crystal & symmetry & system & theory & N(E) within ~0.4 eV of E_F [states/eV per atom] \\
\hline
HfSi5C4Ge2 & Pmm2, orthorhombic & biaxially strained by +1.6% in the (100) plane, cell otherwise fixed & GFN1-xTB (tight binding) & 0.133 \\